We ran LDA on cadmium metastannate [R32, rhombohedral] (remark: doubtful) and found that its hole effective mass (harmonic mean over directions) is 1.583 m₀. When W4Nb2TaNi [C2/m, monoclinic] (ε_biax = -3% in the (001) plane) is calculated with PBEsol, the DOS near EF (about ±0.2 eV) is 0.754 states/eV per atom, the energy difference ΔE with respect to the unstrained lattice is 37.67 meV/atom and the ⟨σ∥⟩ (tension positive) is -13.20 GPa. When alpha-CF4 [C2/c] (at 1.5 GPa) is calculated with r²SCAN+D3(BJ), the calculated bandgap energy is 10.72 eV. When unstrained AlN (wurtzite, P63mc) is measured, the band gap is 6.2 eV (298 K). We ran LDA on wurtzite AlN [P63mc] (+3.38% shear strain between [11-20] and [1-100]) and found that its calculated Eg (direct) is 4.285 eV. We ran HSE06 on Be7HgS5Se3 [P3m1, trigonal] (remark: doubtful: it includes the strain energy of another functional's geometry) and found that its formation energy per atom is -0.90 eV atom⁻¹. We ran WC on Hg3MgSe3Te [P3m1, trigonal] (remark: doubtful: it includes the strain energy of another functional's geometry) and found that its formation energy per atom is -0.43 eV atom⁻¹. When AlCo4Mn2Ge [P4/mmm, tetragonal] (uniaxial strain ∥ [001]: +3%, transverse dimensions constant) is calculated with LDA, the net spin moment is 1.13 μB per atom. When OsBa2P2 [I4/mmm, tetragonal] (pressure: 4 GPa) is calculated with PET-OMat-S (machine-learned potential), the mean atomic volume is 28.9 Å^3/atom. When C10H7N3 [P-1, triclinic] is calculated with HSE06+D3, the calculated Eg (direct) is 3.184 eV. We ran HSE06+D3 on C8H18As2O4 [C2/m, monoclinic] (pressure: 2 GPa) (remark: doubtful) and found that its electron band mass is 2.86 m₀. We ran HSE06+D3(BJ) on Bi2SSeTe [Pm, monoclinic] (remark: doubtful: it includes the strain energy of another functional's geometry) and found that its formation energy per atom is -0.37 eV atom⁻¹. We ran HLE17 on In4AuLiCa2 [Amm2, orthorhombic] and found that its DOS near EF (about ±0.2 eV) is 0.396 states/eV per atom.